formula  symmetry  theory  volume [Å³/atom]
MnCo4Ge6  I-42m  r2SCAN  14.4
Pd14PtZn  Amm2  r2SCAN  14.9
HfRh6SiP3  P-6  r2SCAN  14.1
K5AgP2  P63/mmc  r2SCAN+rVV10  32.0